DFT results

Pb6Se5Te [#164], sodium replacing lead (site 1 of 3), site fraction 1/18 by PET-OMAD-S (machine-learned potential) => substitution energy E_sub -0.95 eV
Ti3Pt [#223], rhenium replacing titanium, site fraction 1/24 by r²SCAN => substitution energy E_sub -0.26 eV
Pt6AgIn [#123], nickel replacing silver, site fraction 1/4 by HSE06 => substitution energy E_sub 0.01 eV
Ti3Ag3S8 [#166], tin replacing titanium, site fraction 1/6 by rev-vdW-DF2 (remark: doubtful: it includes the strain energy of another functional's geometry) => substitution energy E_sub 2.93 eV
KHgTlTe [#216], bismuth replacing tellurium, site fraction 1/8 by MACE-MPA-0 (machine-learned potential) => substitution energy E_sub 1.27 eV
ordered Ta0.5Nb0.5As0.5P0.5 [#1], molybdenum replacing niobium (next to 2 As and 4 P), site fraction 1/12 by PBEsol => substitution energy E_sub 0.92 eV
NbMoSn2S8 [#25], gallium replacing tin (site 2 of 2), site fraction 1/4 by optB88-vdW (remark: doubtful: it includes the strain energy of another functional's geometry) => substitution energy E_sub 0.01 eV
MnGaGe [P4/nmm], Co substituting for Mn, 1 in 8 by MACE-MPA-0 (machine-learned potential) => substitution energy E_sub -0.04 eV
Sr4As2Te [#141], tin replacing arsenic, site fraction 1/8 by HSE06 (remark: doubtful: it includes the strain energy of another functional's geometry) => substitution energy E_sub 2.85 eV
AgCu2MnSe4 [#121], lead replacing silver, site fraction 1/4 by r²SCAN (remark: doubtful: it includes the strain energy of another functional's geometry) => substitution energy E_sub -1.08 eV
InS [#58], iridium replacing sulfur, site fraction 1/16 by mBEEF (remark: doubtful: it includes the strain energy of another functional's geometry) => substitution energy E_sub 4.04 eV
Hg3Zn5S5Se3 [P3m1], I substituting for Se (next to 4 Hg), 1 in 9 by r²SCAN => substitution energy E_sub 0.69 eV
Ge [P-3m1], Cr substituting for Ge, 1 in 36 by PBEsol (remark: doubtful) => substitution energy E_sub 2.25 eV
ZrTi3Ge3Si5 [P2], In substituting for Ge (next to 2 Ge, 3 Si, 3 Ti and 2 Zr), 1 in 9 by r²SCAN => substitution energy E_sub 1.30 eV
Sn2SSe2Te [C2/m], Sb substituting for Te, 1 in 4 by PET-OMat-S+D3(BJ) (machine-learned potential) => substitution energy E_sub 0.86 eV
Ga4NPAs2 [I-42m], Al substituting for Ga, 1 in 16 by PBEsol+D3 (remark: doubtful: it includes the strain energy of another functional's geometry) => substitution energy E_sub -0.63 eV
Ni2In3 [#164], lutetium replacing indium (11-fold site), site fraction 1/18 by HSE06 => substitution energy E_sub -0.35 eV
Ti6Ga2C [#189], zirconium replacing titanium (14-fold site), site fraction 1/18 by HSE06 => substitution energy E_sub 0.57 eV
LiAgCl2 [#122], selenium replacing chlorine, site fraction 1/16 by SCAN+rVV10 (remark: doubtful: it includes the strain energy of another functional's geometry) => substitution energy E_sub 2.15 eV
Mo3P [C2], As substituting for P, 1 in 8 by PBEsol => substitution energy E_sub 1.42 eV
AlBAs2 [P-4m2], Se substituting for As (next to 2 Al and 2 B), 1 in 16 by PBEsol (remark: doubtful) => substitution energy E_sub 0.46 eV
Mg3In [P63/mmc], Ge substituting for In, 1 in 12 by HSE06 (remark: doubtful) => substitution energy E_sub 0.17 eV
Ca2ScBiO6 [#14], arsenic replacing bismuth, site fraction 1/4 by OFR2 (remark: doubtful: it includes the strain energy of another functional's geometry) => substitution energy E_sub -1.20 eV
6H-SiC [P63mc], O substituting for C (site 3 of 3), 1 in 24 by AM05 (remark: doubtful: it includes the strain energy of another functional's geometry) => substitution energy E_sub -0.60 eV
Cu2ZnSnSSe3 [#1], indium replacing tin, site fraction 1/4 by HSE06 (remark: doubtful: it includes the strain energy of another functional's geometry) => substitution energy E_sub 0.06 eV
ordered Mg0.125Zn0.875O [#12], cadmium replacing zinc (site 1 of 4), site fraction 1/21 by r²SCAN => substitution energy E_sub 1.12 eV
ordered Sc0.375In0.375Ga0.25N [#12], phosphorus replacing nitrogen (site 5 of 5), site fraction 1/24 by r²SCAN => substitution energy E_sub 2.46 eV
HfZr2Ta3N6 [#156], ruthenium replacing tantalum (site 1 of 3), site fraction 1/12 by PBEsol => substitution energy E_sub 3.97 eV
In2Ga2Al3N7 [#8], germanium replacing aluminum (site 3 of 3), site fraction 1/6 by PBEsol => substitution energy E_sub 3.43 eV
Pt5Au [P4/mmm], Ni substituting for Pt (site 3 of 3), 1 in 20 by HSE06 (remark: doubtful) => substitution energy E_sub -1.53 eV
RuB [P-6m2], Bi substituting for Ru, 1 in 18 by PBEsol => substitution energy E_sub 6.60 eV
D019 Ni3In, magnesium replacing nickel, site fraction 1/18 by HSE06 (remark: doubtful: it includes the strain energy of another functional's geometry) => substitution energy E_sub -0.08 eV